{"compound": "Hf2AlC MAX phase(10-10) surface", "system": "8.4 Å film", "method": "DFT (PBEsol)", "density of states within about 0.2 eV of the Fermi level [states/eV per atom]": 0.536}
{"compound": "YIrSi3(100) surface", "space_group": "#107", "system": "8.3 Å film", "method": "DFT-LDA", "work function [eV]": 4.46}
{"compound": "Ba2CuO4", "space_group": "#139", "method": "WC", "volume [Å³ per atom]": 14.7}
{"compound": "MgCdSSe", "space_group": "Pm", "system": "(010) surface, 10.4 Å film", "method": "r2SCAN meta-GGA", "ionization potential [eV]": 6.32}
{"compound": "NiPt2I9", "space_group": "P321", "method": "DFT (PBEsol)", "volume [Å³ per atom]": 31.3}
{"compound": "Ta4AlSi(100) surface", "space_group": "#97", "system": "12.4 Å film", "method": "DFT (PBEsol)", "work function [eV]": 3.93}
{"compound": "W3MoGeSi7", "space_group": "#44", "system": "neutral tungsten vacancy (V_W) (next to 2 Ge and 8 Si), 36-atom cell, from the pure elements", "method": "HSE06 hybrid DFT", "remark": "doubtful: it includes the strain energy of another functional's geometry", "defect formation energy [eV]": 3.21}
{"compound": "Li2CuPS4", "space_group": "#39", "method": "DFT (PBEsol)", "energy of formation [eV per atom]": -0.75}
{"compound": "La3SO3", "space_group": "#148", "system": "neutral copper interstitial (Cu_i), 28-atom cell", "method": "HSE06 hybrid DFT", "remark": "doubtful: a hybrid seldom loses a moment, so this one has probably kept a false state from its start", "calculated widest gap near the Fermi level [eV]": 2.351, "calculated gap between filled and empty levels [eV]": 0.000, "net spin moment of the cell [μB]": 0.125, "largest spin moment on one atom [μB]": 0.031}
{"compound": "MgLa3AlS7", "space_group": "#173", "system": "phosphorus on the sulfur site (P_S) (site 3 of 3), 1 in 14", "method": "GAM", "remark": "doubtful: it includes the strain energy of another functional's geometry", "substitution energy [eV]": 3.01}
{"compound": "TaIr8", "space_group": "#139", "method": "BLYP", "remark": "doubtful: it includes the strain energy of another functional's geometry", "energy of formation [eV per atom]": -0.23}
{"compound": "TiVN(001) surface", "space_group": "#14", "system": "8.6 Å film", "method": "MS-B86bl", "density of states within about 0.2 eV of the Fermi level [states/eV per atom]": 0.732}